{"formula": "intermetallic NiPt2", "sg": "P-3m1, no. 164", "xc": "r2SCAN", "imaginary part of the interband dielectric function at 0.5 eV": 58, "imaginary part of the interband dielectric function at 0.75 eV": 72, "imaginary part of the interband dielectric function at 1 eV": 53, "imaginary part of the interband dielectric function at 1.25 eV": 49, "imaginary part of the interband dielectric function at 1.5 eV": 36, "imaginary part of the interband dielectric function at 2 eV": 24}
{"formula": "intermetallic Mg3Au2Zn3", "sg": "Cmcm, no. 63", "xc": "r2SCAN", "imaginary part of the interband dielectric function at 0.5 eV": 165, "imaginary part of the interband dielectric function at 0.75 eV": 80, "imaginary part of the interband dielectric function at 1 eV": 52, "imaginary part of the interband dielectric function at 1.25 eV": 34, "imaginary part of the interband dielectric function at 1.5 eV": 21, "imaginary part of the interband dielectric function at 2 eV": 15}
{"formula": "BaInGa2", "sg": "Pnma", "xc": "r2SCAN", "imaginary part of the interband dielectric function at 3 eV": 15, "imaginary part of the interband dielectric function at 5 eV": 6.0}
{"formula": "lanthanum iridium gallium silicide (La3IrGa3Si2)", "sg": "P-62m, no. 189", "xc": "r2SCAN", "imaginary part of the interband dielectric function at 3 eV": 20, "imaginary part of the interband dielectric function at 5 eV": 7.7}
{"formula": "intermetallic Sc4Mg3Cu", "sg": "P4/mmm, no. 123", "xc": "r2SCAN", "imaginary part of the interband dielectric function at 0.5 eV": 58, "imaginary part of the interband dielectric function at 0.75 eV": 44, "imaginary part of the interband dielectric function at 1 eV": 38, "imaginary part of the interband dielectric function at 1.25 eV": 23, "imaginary part of the interband dielectric function at 1.5 eV": 17, "imaginary part of the interband dielectric function at 2 eV": 12}
{"formula": "intermetallic Sc2ZrAl", "sg": "I4/mmm, no. 139", "xc": "r2SCAN", "imaginary part of the interband dielectric function at 3 eV": 13, "imaginary part of the interband dielectric function at 5 eV": 5.4}
{"formula": "intermetallic Ca3Ag4Al4", "sg": "I-43m, no. 217", "xc": "r2SCAN", "imaginary part of the interband dielectric function at 3 eV": 7.9, "imaginary part of the interband dielectric function at 5 eV": 3.9}
{"formula": "V2Ru5As", "sg": "Pbam", "xc": "r2SCAN", "imaginary part of the interband dielectric function at 3 eV": 33, "imaginary part of the interband dielectric function at 5 eV": 11}